## monoclinic (P21/c) ZrO2 with uncompensated vacancies on 4.69% of the O sites, stress-free, Zr32O61 cell
r2SCAN+rVV10 results
average Bader charge per Zr atom: 2.57 e
average Bader charge per O atom: -1.35 e

## ZrO2 (T phase, P42/nmc symmetry), clamped to the polar phase's (001) plane at -1% biaxial strain, in its own lowest orientation
r2SCAN+rVV10 results
average Bader charge per Zr atom: 2.70 e
average Bader charge per O atom: -1.35 e

## N-doped tetragonal (P42/nmc) ZrO2 with N on 3.12% of anion sites and charge-compensating O vacancies on 1.56% of O sites, clamped to the polar phase's (001) plane at 0% biaxial strain, in its own lowest orientation, Zr32O61N2 cell
r2SCAN+rVV10 results
average Bader charge per Zr atom: 2.68 e
average Bader charge per O atom: -1.35 e
average Bader charge per N atom: -1.74 e

## non-polar orthorhombic (Pbcn) HfO2 with Zr on 50% of the cation sites, with the dopants filling adjacent cation planes in turn, normal to the polar phase's c axis, stress-free, Hf16Zr16O64 cell
r2SCAN+rVV10 results
average Bader charge per Zr atom: 2.70 e
average Bader charge per Hf atom: 2.74 e
average Bader charge per O atom: -1.36 e

## antipolar orthorhombic ZrO2 (Pbca) with 6.25% N substitution on the anion sublattice and 3.12% compensating vacancies on the O sublattice, stress-free, Zr32O58N4 cell
r2SCAN+rVV10 results
average Bader charge per Zr atom: 2.66 e
average Bader charge per O atom: -1.35 e
average Bader charge per N atom: -1.73 e

## antipolar orthorhombic (Pbca) HfO2 with Zr on 25% of the cation sites, with the dopants filling adjacent cation planes in turn, normal to the polar phase's a axis, stress-free, Hf24Zr8O64 cell
r2SCAN+rVV10 results
average Bader charge per Zr atom: 2.69 e
average Bader charge per Hf atom: 2.73 e
average Bader charge per O atom: -1.36 e

## zirconium-substituted HfO2 in the antipolar Pbca structure with a dopant cation fraction of 75% and plane-by-plane filling of contiguous cation planes normal to the polar cell's b axis, stress-free, Zr24Hf8O64 cell
r2SCAN+rVV10 results
average Bader charge per Zr atom: 2.69 e
average Bader charge per Hf atom: 2.73 e
average Bader charge per O atom: -1.35 e

## polar orthorhombic (Pca21) ZrO2 with Se on 1.56% of the anion sites, stress-free, Zr32O63Se cell
r2SCAN+rVV10 results
average Bader charge per Zr atom: 2.68 e
average Bader charge per O atom: -1.34 e
average Bader charge per Se atom: -1.00 e

## O-deficient t-ZrO2 (P42/nmc) with 3.12% of O sites vacant and uncompensated, clamped to the polar phase's (111) plane at -2% biaxial strain, in its own lowest orientation, Zr32O62 cell
r2SCAN+rVV10 results
average Bader charge per Zr atom: 2.62 e
average Bader charge per O atom: -1.35 e

## orthorhombic (oIII, Pca2_1) ZrO2 with 3.12% of its oxygen sites left vacant without charge compensation, stress-free, Zr32O62 cell
r2SCAN+rVV10 results
average Bader charge per Zr atom: 2.61 e
average Bader charge per O atom: -1.35 e

## zirconium carbide ZrC [Fm-3m]
DFT-r2SCAN results
mean net Bader charge per Zr atom: 1.97 e
mean net Bader charge per C atom: -1.97 e